Simulation summary

CH4 adsorbed on fluorinated α-Al2O3(0001), with 5.1 terminal F and 5.1 bridging F per nm², coverage 0.73 per nm², intact by r2SCAN+rVV10 -> deformation energy of the surface 0.02 eV, adsorbate strain energy (distortion/interaction analysis) 0.00 eV, interaction energy of the deformed adsorbate and surface -0.17 eV, ΔE_c,nl on adsorption (nonlocal dispersion term) -0.12 eV, change in zero-point energy upon adsorption 0.04 eV, highest harmonic wavenumber of the adsorbate 3167 cm⁻¹
SiHCl₃/GaN(0001) with OH and H₂O on the top-layer Ga atoms in a 3:1 ratio, coverage 0.95 × 10¹⁴ cm⁻², molecular state by r2SCAN+rVV10 (remark: the slab has an unscreened polarization field; the surface is metastable, as it has a lower form; at best metastable, as a reacted form is lower in r2SCAN+rVV10) -> deformation energy of the surface 0.01 eV, adsorbate strain energy (distortion/interaction analysis) 0.01 eV, interaction energy of the deformed adsorbate and surface -0.42 eV, ΔE_c,nl on adsorption (nonlocal dispersion term) -0.25 eV, change in zero-point energy upon adsorption 0.01 eV, highest harmonic wavenumber of the adsorbate 2330 cm⁻¹